1. PbCuF4 (C2/m): r²SCAN calculated band gap 1.7 eV
2. BiInO3 (R3c), (11-20) surface, 11.7 Å film: HSE06 calculated band gap 3.7 eV
3. MoPAs (C2/m), (1 1 0) surface plane, t_film = 5.9 Å: r2SCAN+SOC calculated band gap 0.0 eV
4. Ag5Al (Cmmm), (010) surface, 6.0 Å film: HISS calculated band gap 0.0 eV
5. Pt3TiTeSe7 (Cm), sheet, 2 layers: TASK calculated band gap 0.4 eV
6. Fe2CoNi3 (P-3m1), (10-10) surface plane, t_film = 8.5 Å: HSE06 calculated band gap 0.0 eV
7. YPd2Ga (Pnma), (1 0 0) surface plane, t_film = 3.6 Å: PBEsol calculated band gap 0.0 eV
8. Hf2Ni (I4/mcm), (100) surface, 9.5 Å film: HSE06 calculated band gap 0.0 eV; vs experimental value: bulk Hf2Ni (C16, I4/mcm): band gap = 0 eV (a metal, no gap)
9. Zr2TiSe3Te3 (Cm): MS0 calculated band gap 0.0 eV
10. SnHgS2 (P-3m1), (11-20) surface plane, t_film = 3.6 Å: HSE06 calculated band gap 2.5 eV
11. Cu3Au-type TiIr3, (1 1 1) surface plane, t_film = 11.1 Å: r2SCAN+rVV10 calculated band gap 0.0 eV
12. Mo4Te5Se2S, sheet: WC calculated band gap 1.2 eV
13. Sn4GeSe10 (C2/m), sheet, 1 layer: HSE03 calculated band gap 1.0 eV
14. ZrMoO4 (Cmmm): HSE06 (remark: doubtful) calculated band gap 0.2 eV
15. Pb2Sn2S3Se (P4mm), (1 1 0) surface plane, t_film = 14.7 Å: PBEsol calculated band gap 0.3 eV
16. ordered Cd0.75Zn0.25S (Cm): HSE06 calculated band gap 2.3 eV